{"compound": "trigonal Hf2Se6Zr", "space_group": "No. 164", "system": "Bi at the Zr position, 1 out of 4", "method": "GGA-PBE", "remark": "doubtful: it includes the strain energy of another functional's geometry", "substitution energy E_sub [eV]": 4.5}
{"compound": "rhombohedral CIn2Te", "space_group": "No. 160", "system": "N at the C position, 1 out of 7", "method": "GGA-PBE", "substitution energy E_sub [eV]": -0.9}
{"compound": "monoclinic Mo3Te8Zr", "space_group": "No. 6", "system": "Bi at the Te position (site 3 of 8), 1 out of 16", "method": "rVV10", "substitution energy E_sub [eV]": 0.6}
{"compound": "CdSnPSb", "space_group": "R3m", "system": "S substituting for P, 1 in 7", "method": "GGA-PBE", "remark": "doubtful", "substitution energy E_sub [eV]": -0.8}
{"compound": "trigonal PRuZr", "space_group": "No. 157", "system": "Au at the Ru position, 1 out of 9", "method": "SevenNet-l3i5 (machine-learned potential)", "substitution energy E_sub [eV]": 1.5}
{"compound": "S2W", "system": "Br at the S position in a sheet, 1 out of 24", "method": "r²SCAN", "remark": "doubtful", "substitution energy E_sub [eV]": 2.1}
{"compound": "tetragonal InPPt5", "space_group": "No. 123", "system": "Ge at the P position, 1 out of 4", "method": "GGA-PBE", "substitution energy E_sub [eV]": 0.2}
{"compound": "trigonal GaIn3SSe3", "space_group": "No. 156", "system": "Si at the Ga position, 1 out of 4", "method": "PET-OMat-S+D3(BJ) (machine-learned potential)", "substitution energy E_sub [eV]": 1.3}
{"compound": "rhombohedral Ca3SiO5", "space_group": "R3m", "system": "As substituting for O (site 1 of 9), 1 in 15", "method": "SevenNet-l3i5 (machine-learned potential)", "substitution energy E_sub [eV]": 6.9}
{"compound": "orthorhombic HfO4Ti", "space_group": "No. 18", "system": "Ta at the Hf position, 1 out of 4", "method": "r²SCAN", "remark": "doubtful: two programs disagree under PBEsol", "substitution energy E_sub [eV]": 2.5}
{"compound": "trigonal S7TeW4", "space_group": "No. 156", "system": "Br at the S position (site 2 of 7), 1 out of 21", "method": "r²SCAN+rVV10", "remark": "doubtful: it includes the strain energy of another functional's geometry", "substitution energy E_sub [eV]": 2.0}
{"compound": "CdI2-type FeI2", "system": "Cu at the Fe position, 1 out of 8", "method": "PET-OMat-S (machine-learned potential)", "remark": "doubtful: it includes the strain energy of another functional's geometry", "substitution energy E_sub [eV]": -0.2}
{"compound": "trigonal Al2Co2Ga", "space_group": "No. 156", "system": "Cu at the Al position (6-fold site), 1 out of 12", "method": "SevenNet-0 (machine-learned potential)", "substitution energy E_sub [eV]": 1.7}
{"compound": "Ta2WMoC4", "space_group": "C2", "system": "N substituting for C (next to 2 Mo, 3 Ta and 1 W), 1 in 12", "method": "PET-OMAD-S (machine-learned potential)", "substitution energy E_sub [eV]": -1.9}
{"compound": "beta-N4Si3", "space_group": "No. 176", "system": "C at the N position (site 2 of 2), 1 out of 16", "method": "GGA-PBE", "remark": "doubtful: it includes the strain energy of another functional's geometry", "substitution energy E_sub [eV]": 3.4}
{"compound": "rhombohedral AgAl2Cu2", "space_group": "No. 160", "system": "Hg at the Al position (next to 3 Ag, 6 Al and 3 Cu), 1 out of 14", "method": "vdW-DF-C09", "remark": "doubtful: it includes the strain energy of another functional's geometry", "substitution energy E_sub [eV]": -0.1}
{"compound": "monoclinic PdPtS2Te2", "space_group": "No. 6", "system": "Br at the S position (next to 2 Pd and 1 Pt), 1 out of 8", "method": "rev-vdW-DF2", "substitution energy E_sub [eV]": 0.2}
{"compound": "rhombohedral Al2AsP", "space_group": "No. 160", "system": "Ge at the As position, biaxially strained by +1.2% in the (0001) plane ({111} in cubic notation), substituted fraction 1/7", "method": "LDA", "remark": "doubtful: it includes the strain energy of another functional's geometry", "substitution energy E_sub [eV]": 2.1}
{"compound": "zinc-blende CdS", "space_group": "No. 216", "system": "In at the Cd position, 1 out of 16", "method": "GGA-PBEsol", "remark": "doubtful", "substitution energy E_sub [eV]": 0.7}
{"compound": "Ti3CN2", "space_group": "P-3m1", "system": "O substituting for N, 1 in 8", "method": "SevenNet-l3i5 (machine-learned potential)", "substitution energy E_sub [eV]": -1.5}
{"compound": "rhombohedral In2Te3", "space_group": "No. 166", "system": "Bi at the Te position (6-fold site), 1 out of 21", "method": "PBE+D3(BJ)", "substitution energy E_sub [eV]": 0.8}
{"compound": "triclinic Ge8Si7Sn", "space_group": "No. 1", "system": "P at the Ge position (site 8 of 8), 1 out of 16", "method": "r²SCAN", "remark": "doubtful: it includes the strain energy of another functional's geometry", "substitution energy E_sub [eV]": 0.4}
{"compound": "monoclinic HV2", "space_group": "No. 12", "system": "Cr at the vanadium position, 1 out of 24", "method": "GGA-PBE", "substitution energy E_sub [eV]": 0.2}
{"compound": "wurtzite AsGa", "system": "Ge at the Ga position, 1 out of 24", "method": "r²SCAN", "remark": "doubtful: it includes the strain energy of another functional's geometry", "substitution energy E_sub [eV]": 1.6}
{"compound": "trigonal Hf6NiSb2", "space_group": "No. 157", "system": "Cd at the Sb position, 1 out of 6", "method": "PET-MAD-S 1.6 (machine-learned potential)", "substitution energy E_sub [eV]": 2.0}
{"compound": "InGa3Al2P6", "space_group": "Pmm2", "system": "Zn substituting for Al, 1 in 4", "method": "r²SCAN+D3(BJ)", "remark": "doubtful: it includes the strain energy of another functional's geometry", "substitution energy E_sub [eV]": 1.6}
{"compound": "tetragonal CNV2", "space_group": "No. 123", "system": "Ta at the vanadium position (next to 4 C and 2 N), 1 out of 16", "method": "GGA-PBE", "substitution energy E_sub [eV]": 0.1}
{"compound": "HfGa2-type Al2Ti", "system": "Si at the Al position (next to 6 Al and 6 Ti), 1 out of 16", "method": "GGA-PBEsol", "remark": "doubtful: it includes the strain energy of another functional's geometry", "substitution energy E_sub [eV]": -0.1}
{"compound": "AsBrMo", "system": "Cl at the Br position in a sheet, 1 out of 12", "method": "PET-OMat-S (machine-learned potential)", "substitution energy E_sub [eV]": -0.6}
{"compound": "rhombohedral Li2NbO6Ta", "space_group": "No. 146", "system": "N at the O position (site 1 of 2), 1 out of 24", "method": "GGA-PBE", "substitution energy E_sub [eV]": 5.3}
{"compound": "tetragonal Si3Sn", "space_group": "No. 115", "system": "Al at the Sn position, 1 out of 8", "method": "r²SCAN", "substitution energy E_sub [eV]": 0.1}
{"compound": "trigonal CN2Nb2W", "space_group": "No. 156", "system": "Cl at the C position, 1 out of 4", "method": "GGA-PBEsol", "remark": "doubtful: it includes the strain energy of another functional's geometry", "substitution energy E_sub [eV]": 3.7}